DFT results

With ωB97M-V/SMD//B3LYP-D4 with no outer waters, we obtain for Sb(C6H4O7)(H2O)2⁻ (aq) (roughly square pyramidal, singlet, ligand bound by 1 alcohol O and 2 carboxyl O; ligand, in any protonation state: citrate) a Wiberg bond index (WBI) of the Sb–O(alcohol) bond to the ligand of 0.65, a WBI_min(Sb–O_carboxyl) of 0.43, a WBI_max for Sb–O(carboxyl) of 0.48, a lowest Wiberg index between antimony and an aqua ligand of 0.21 and a largest Sb–O(water) Wiberg bond index of 0.25.